ZnO(0001) covered by Pt7Cu by r2SCAN → interface energy per unit area 1.51 J m-2
TiS on ZnO(000-1) by r2SCAN → interface energy per unit area -3.40 J m-2
3C-SiC(100) covered by NbRh3 by r2SCAN → interface energy per unit area 1.39 J m-2
Si(110) covered by NiBi2 by r2SCAN → interface energy per unit area -0.12 J m-2
Si(100) covered by Mo3Si, with Be segregation by r2SCAN → interface energy per unit area 1.32 J m-2
Nb2AlC on BeTe(110) by r2SCAN → interface energy per unit area 0.83 J m-2
α-Ga2O3(11-20) covered by VZn3 by r2SCAN → interface energy per unit area 0.28 J m-2
Si(100) covered by HfRh by r2SCAN → interface energy per unit area 0.14 J m-2
Si(100) covered by Lu3Si5, with Ga segregation by r2SCAN → interface energy per unit area 0.73 J m-2
GaP(110) covered by Au by r2SCAN → interface energy per unit area 0.67 J m-2
CoSi2 on α-Ga2O3(0001) by r2SCAN → interface energy per unit area -0.73 J m-2
CrSi on Si(111), with segregated Mg by r2SCAN → interface energy per unit area 0.89 J m-2
SiGe(100) covered by YGa2 by r2SCAN → interface energy per unit area 0.50 J m-2
InAlAs2(110) covered by ZrNi2Ga by r2SCAN → interface energy per unit area 0.47 J m-2
diamond(111) covered by La by r2SCAN → interface energy per unit area 2.09 J m-2
CdS(0001) covered by Sc3CoC4 by r2SCAN → interface energy per unit area -1.78 J m-2